Calculated properties

crystal & symmetry & case & theory & remark & total magnetic moment per atom [μ_B/atom] & measured \\
\hline
Nb2MoCo & P4/mmm & ε = +3.6% along [001], all other strain components zero & TASK & - & 0.3 & - \\
MgMnSn & P4/nmm & - & PBEsol & - & 0.8 & - \\
ZrMoNi2Ge4 & P4mm & - & HSE06 & - & 0.2 & - \\
LaTi2Ga2 & I4/mmm & - & rVV10 & - & 0.4 & - \\
CsCl-type VFe & - & - & OFR2 & - & 0.4 & saturation moment per atom 0.49 μB (CuZn type, 0 K, ordered state) \\
Cd5NiO6 & C2/m & - & PBEsol+SOC & - & 0.2 & - \\
Ti4Co3Cu & Pmmm & shear strain of +4.5% between the [100] and [010] directions & WC & doubtful: the result may owe much to the strain of another method's geometry & 0.2 & - \\
MgMnO2 & P4/mmm & - & r2SCAN+rVV10 & not the ground state & 1.2 & - \\
Eu2FeH6 & Fm-3m & under biaxial strain of -1% in the (001) plane & PBEsol & - & 1.6 & - \\
CuNi2Co3 & P4/mmm & on the lattice of PtNi2Co3 & WC & - & 1.1 & - \\
Ba3Fe2S6 & I4/mmm & - & PBEsol & not the ground state & 0.7 & - \\
Zr2CrMn2Fe & C2/m & - & SOGGA & doubtful & 0.4 & - \\